First-principles data

* one molecule of NH3 on a freestanding graphene monolayer missing one six-membered ring, with one hydrogen atom on each of the 6 pore-edge atoms: r2SCAN+rVV10 (remark: r2SCAN+rVV10 missed its lab check on the few such cases measured) permeation TS energy (gas-phase reference) 1.76 eV, physical adsorption energy (negative = energetically favorable) -0.420 eV, energy barrier Eb for crossing the membrane from the physisorption well 2.18 eV
* one N2 molecule on free-standing monolayer h-BN with a six-atom hole (one ring) whose 6 rim atoms each carry one H: RPBE-D3(0) on r2SCAN+rVV10 geometries (remark: r2SCAN+rVV10 missed its lab check on the few such cases measured; partly strain, at r2SCAN+rVV10's lattice constant) permeation TS energy (gas-phase reference) 1.26 eV, energy barrier Eb for crossing the membrane from the physisorption well 1.37 eV